Calculated properties

W(110) (clean surface), acetylacetone (enol) adsorbed, at a gas pressure of 10 Pa, in a 1.13 nm² simulation cell
functional: transition-state theory on rev-vdW-DF2//r²SCAN+rVV10
remark: this method missed its lab check on desorption
log10 of the equilibrium site occupancy (fraction of sites) by the intact molecule at 250 °C, neglecting reactions: 0.0

amorphous Si3N4 with 4.3 NH2 and 4.3 NH per 100 Å² of surface, MoO2Cl2 adsorbed on a full inhibitor layer of dichlorodimethylsilane (bound by SiMe2Cl2 + H* → SiC2H6Cl* + HCl; 2.6 per nm²), at a gas pressure of 10 Pa, in a 1.16 nm² simulation cell
functional: transition-state theory on HSE06-D3(BJ)//r²SCAN+rVV10
remark: not checked against measurements; one patch of a glass that a learned potential made; the slab has a lower form; with estimated vibrations
log10 of the equilibrium site occupancy (fraction of sites) by the intact molecule at 400 °C, neglecting reactions: -7.4

methylated a-SiO2 slab modeling SiOCH, bearing 2.8 Si-CH3 groups and 1.4 OH groups per nm², aniline adsorbed, at a gas pressure of 10 Pa, in a 1.45 nm² simulation cell
functional: transition-state theory on r²SCAN+rVV10
remark: not checked against measurements; one patch of a glass that a learned potential made; the slab may have a lower form
log10 of the equilibrium site occupancy (fraction of sites) by the intact molecule at 250 °C, neglecting reactions: -5.3

amorphous HfO2 with 6.7 OH/nm², tetrakis(dimethylamido)hafnium adsorbed on a full inhibitor layer of methanesulfonic acid (bound by MeSO3H + OH* → CH3SO3* + H2O; 4.2 per nm²), less one molecule per cell,, at a gas pressure of 10 Pa, in a 1.19 nm² simulation cell
functional: transition-state theory on rev-vdW-DF2//r²SCAN+rVV10
remark: not checked against measurements; one patch of a glass that a learned potential made; the reference layer relaxed to a lower form; with estimated vibrations
log10 of the equilibrium site occupancy (fraction of sites) by the intact molecule at 250 °C, neglecting reactions: -9.0

bare TiN(100) slab, bis(ethylbenzene)molybdenum adsorbed on a full inhibitor layer of butanethiol (bound by BuSH → C4H9S* + ½ H2; 5.6 per nm²), less one molecule per cell,, at a gas pressure of 10 Pa, in a 1.78 nm² simulation cell
functional: transition-state theory on rev-vdW-DF2//r²SCAN+rVV10
remark: not checked against measurements; a structure isn't fully relaxed; its electronic state is in doubt; the reference layer relaxed to a lower form; with estimated vibrations
log10 of the equilibrium site occupancy (fraction of sites) by the intact molecule at 250 °C, neglecting reactions: -9.2

amorphous Al2O3 with 7.2 OH/nm², bis(tert-butylimido)bis(dimethylamido)molybdenum adsorbed, at a gas pressure of 10 Pa, in a 2.22 nm² simulation cell
functional: transition-state theory on optB88-vdW//r²SCAN+rVV10
remark: not checked against measurements; includes a surface proton's move; one patch of a glass that a learned potential made; the slab has a lower form
log10 of the equilibrium site occupancy (fraction of sites) by the intact molecule at 250 °C, neglecting reactions: -4.6